Q: What does optB86b-vdW give for a bilayer of α-In2Se3-type In2S3 (fourfold side up) on α-In2Se3-type In2S3 (fourfold side down) midway between AbBcA BaCcB and AbBcA CbAaC stacking (-2% in-plane biaxial strain, sites labeled bottom to top, uppercase for anions and lowercase for cations) (remark: not checked against measurements; a layer's own planes slip at some shifts, so it may keep its form only by symmetry)?
A: The energy relative to AbBcA BaCcB stacking is 19.29 meV per unit cell and the interlayer spacing between the facing atomic planes is 3.080 Å.

Task: estimate the LDA result for a bilayer of α-In2Se3-type In2Te3 (fourfold side up) on α-In2Se3-type In2Te3 (fourfold side down) midway between AbBcA BaCcB and AbBcA CbAaC stacking (stacking listed bottom to top, anions in uppercase) (remark: not checked against measurements; a layer's own planes slip at some shifts, so it may keep its form only by symmetry).
Answer: energy relative to AbBcA BaCcB stacking 37.76 meV per unit cell and interlayer spacing between the facing atomic planes 3.007 Å